Calculated properties

r2SCAN+rVV10 predicts that the reaction GeH4(g) → GeH3* + H* (dissociative adsorption) at the two atoms of one dimer (bare Si and bare Si) on clean Si(001)-2×1 at an in-plane strain of +1.5% (periodic surface cell, 2.44 nm²) (remark: this method missed its lab check on barriers) has an activation energy from the adsorbed state of 0.31 eV, an ETS − E(separated reactants) of -0.17 eV, a reverse reaction barrier of 2.23 eV and an effective energy barrier (largest climb from any state to any later state on the path) of 0.31 eV.
RPBE//r2SCAN+rVV10 gives the etch step (*O)2SiF2 + HCl(g) → (*O)SiClF2 + *OH (HCl breaking the Si-O back bond; once the site has reacted with 1 HF) on hydroxylated α-cristobalite SiO₂(101) with 4.9 single silanols per nm² (1.63 nm^2 surface supercell) (remark: r2SCAN+rVV10 missed its lab check on barriers) an activation energy from the adsorbed state of 1.66 eV, an ETS − E_separated reactants of 1.50 eV and an Ea,rev of 0.87 eV.
rev-vdW-DF2//r2SCAN+rVV10 gives the reaction 2 Sb (top layer) → Sb2(g) + a dimer vacancy (desorption of a group V dimer) at the two atoms of one dimer (bare Sb and bare Sb) on clean Ge(001)-(2×1) with a top layer of Sb (periodic surface cell, 2.56 nm²) (remark: not checked against measurements; for the first to leave a perfect terrace; no saddle was found) an Ea of 4.23 eV.
r2SCAN+rVV10 predicts that the reaction Si2H6(g) → SiH3* + SiH3* (dissociative adsorption) at the two atoms of one dimer (bare Ge and bare Ge) on otherwise hydrogen-terminated Ge(001) 2x1 surface (periodic surface cell, 2.56 nm²) (remark: this method missed its lab check on barriers) has an activation energy from the adsorbed state of 0.34 eV, an ETS − E(separated reactants) of -0.09 eV, a reverse reaction barrier of 2.02 eV and an effective energy barrier (largest climb from any state to any later state on the path) of 0.34 eV.
optB88-vdW//r2SCAN+rVV10 gives the reaction SiMe2(nBu)(NMe2) → SiMe2(nBu)* + NMe2* (SiMe2(nBu)(NMe2) = butyl(dimethylamino)dimethylsilane) on bare Ru(0001) slab (simulation cell cross-section 1.01 nm²) (remark: r2SCAN+rVV10 missed its lab check on barriers; a lower path may exist; crowded by its periodic images) an activation barrier from the adsorbed state of 1.18 eV and an energy of the transition state with respect to the separated reactants of -0.34 eV.
r2SCAN+rVV10 predicts that the reaction N (adatom) + Sb (top layer) → N (top layer) + Sb (adatom) (an adatom's exchange into the top layer) on clean Si(001)-(2×1) with a top layer of Sb (periodic surface cell, 2.36 nm²) (remark: not checked against measurements) has a reaction barrier starting from an intermediate, E_act of 0.59 eV and a reverse reaction barrier of 2.50 eV.
r2SCAN on r2SCAN+rVV10 geometries gives the reaction Al-O + H2 → Al-H + H-O of one molecule with one Al-O bond in Al₂O₃ in the amorphous state (attack on the Al of an AlO4 unit at one 1.72 Å bond chosen for a low saddle point, leaving O shared by 3 Al at 127° and 148° to that bond) (remark: barely checked against measurements; a learned potential made the glass; other bonds change too; probably about 0.2 eV too low, to judge by coupled cluster on molecules; the search is unsure in glasses with a metal; the attacked bond doesn't fully break; a higher saddle may lie on the way) a barrier to reaction from the molecule's energetically most favourable state beside the bond of 0.71 eV.
rev-vdW-DF2 on r2SCAN+rVV10 geometries gives the reaction Si-O + HCl → Si-Cl + H-O of one molecule with one Si-O bond in OSG (SiCOH) with one methyl group per three Si atoms (modeled as Si₃₀C₁₀O₅₅H₃₀) (reaction at the bond whose TS lies lowest of those examined) (remark: barely checked against measurements; the glass is a bond-switching model; probably about 0.2 eV too low, to judge by coupled cluster on molecules) a barrier to reaction from the molecule's energetically most favourable state beside the bond of 1.20 eV.
rev-vdW-DF2//r2SCAN+rVV10 predicts that the reaction Ru(CO)3(tmm·H)* + H2 → Ru(CO)2(tmm·H)(H2)* + CO on amorphous TiO₂ at a coverage of 4.1 OH/nm² after conversion of one O-H* site to O-Ru(CO)₃(tmm·H)* by Ru(tmm)(CO)₃ with no gaseous byproduct (simulation cell cross-section 1.46 nm²) (remark: not checked against measurements; a lower path may exist; one patch of a glass that a learned potential made) has an activation barrier from the adsorbed state of 1.56 eV and an energy of the transition state with respect to the separated reactants of 1.52 eV.
RPBE//r2SCAN+rVV10 gives the reaction O-H* + Hf(MeCp)2Me(OMe) → O-Hf(MeCp)2Me* + MeOH (first ligand exchange) on hydroxylated HfO₂ (monoclinic) (-111), 2.3 terminal + 2.3 bridging OH/nm^2 (periodic surface cell, 1.31 nm²) (remark: r2SCAN+rVV10 missed its lab check on barriers; a lower path may exist) an activation energy from the adsorbed state of -0.33 eV, an ETS − E(separated reactants) of 1.13 eV, a reverse reaction barrier measured from an intermediate of -0.20 eV and an effective energy barrier including the desorption step (largest climb from any state to any later state) of 1.80 eV.
r2SCAN+rVV10 gives the reaction N-H* + N-SiCl3* → (N)2SiCl2* + HCl (later ligand exchange; following N-H* + SiCl4 → N-SiCl3* + HCl; the grafted Si is bonded to one NH of the surface) on β-Si₃N₄ (0001) surface with NH₂ and NH densities of 6.0 and 6.0 nm⁻², respectively (periodic surface cell, 1.50 nm²) (remark: this method missed its lab check on barriers) an Ea of 1.96 eV and a ΔE‡_rev (adsorbed products) of 1.64 eV.
r2SCAN+rVV10 gives the reaction Si-H* + SiMe3(NMe2) → Si-SiMe3* + HNMe2 (ligand exchange on a hydrogen-ended surface) on 4H-SiC(0001), with one H on each top Si atom (periodic surface cell, 0.98 nm²) (remark: not checked against measurements; on the hexagonally stacked one of this polytype's two terraces) an activation energy from the adsorbed state of 2.74 eV, an ETS − E(separated reactants) of 2.33 eV, a ΔE‡_rev (adsorbed products) of 1.80 eV and an effective energy barrier including the desorption step (largest climb from any state to any later state) of 2.74 eV.
HSE06-D3(BJ)//r2SCAN+rVV10 predicts that the etch step (*Si)SiF3 + HF(g) + H2O(g) → *SiH + H2O(g) + SiF4(g) (HF breaking the last Si-Si back bond, with H2O as the proton's relay; once the site has reacted with 2 HF) on Si₀.₅Ge₀.₅(100)-(2×1) with its dimer atoms each bearing one H (starting bonds around one Si of the site, in Å: r(Si–F) = 1.58, 1.59 and 1.59, r(Si–Si) = 2.33, lateral cell area 1.22 nm²) (remark: r2SCAN+rVV10 missed its lab check on barriers; one random arrangement of the alloy) has an activation energy from the adsorbed state of 1.27 eV, an ETS − E_separated reactants of 0.56 eV and a barrier for the reverse step, starting from the adsorbed products of 2.40 eV.
rev-vdW-DF2//r2SCAN+rVV10 gives the reaction WCl5 → WCl4* + Cl* at a full inhibitor layer of acetic acid (bound by AcOH → C2H3O2* + ½ H2; 5.6 per nm²) on pristine TiN(100) (simulation cell cross-section 1.78 nm²) (remark: not checked against measurements; a higher saddle may lie on the way; the adsorbed precursor is ionized, so this holds only at about one per cell) an activation barrier from the adsorbed state of 2.94 eV.
ωB97M-V//r2SCAN+rVV10 predicts that the reaction OH* + BuPO3H2 → O2P(OH)Bu* + H2O (BuPO3H2 = butylphosphonic acid) on OH-terminated a-WO₃ (4.1 OH/nm²) as a model for tungsten native oxide (simulation cell cross-section 1.46 nm²) (remark: r2SCAN+rVV10 missed its lab check on barriers; from a constrained structure, not a true saddle; one patch of a glass that a learned potential made) has an activation barrier from the adsorbed state of 1.05 eV and an energy of the transition state with respect to the separated reactants of -0.51 eV.